First-principles data

germanium(IV) fluoride (I4̄3m) by r2SCAN+rVV10 => interfacial adhesion work W_adh with Ag(111) at the r²SCAN+rVV10 level 0.22 J m-2, r2SCAN+rVV10 wetting ratio with Ag(111) 0.09
Ca₂F₂S (P3̄m1) by r2SCAN+rVV10 => interfacial adhesion work W_adh with Ag(111) at the r²SCAN+rVV10 level 0.43 J m-2, interface energy with Ag(111) (r2SCAN+rVV10) 1.37 J m-2, r2SCAN+rVV10 wetting ratio with Ag(111) 0.18
La₃AlO₆ (lanthanum aluminum oxide) (Cmc2₁) by r2SCAN+rVV10 => interfacial adhesion work W_adh with Ag(111) at the r²SCAN+rVV10 level 0.72 J m-2, interface energy with Ag(111) (r2SCAN+rVV10) 1.52 J m-2, r2SCAN+rVV10 wetting ratio with Ag(111) 0.30
Cu2BeGeSe4 (I-42m) by r2SCAN+rVV10 => interfacial adhesion work W_adh with Ag(111) at the r²SCAN+rVV10 level 1.29 J m-2, r2SCAN+rVV10 wetting ratio with Ag(111) 0.55
CCa₂F₂O₃ (Pbcn) by r2SCAN+rVV10 => interfacial adhesion work W_adh with Ag(111) at the r²SCAN+rVV10 level 0.52 J m-2
double perovskite tricalcium tellurate by r2SCAN+rVV10 => interfacial adhesion work W_adh with Ag(111) at the r²SCAN+rVV10 level 0.74 J m-2, interface energy with Ag(111) (r2SCAN+rVV10) 1.85 J m-2, r2SCAN+rVV10 wetting ratio with Ag(111) 0.32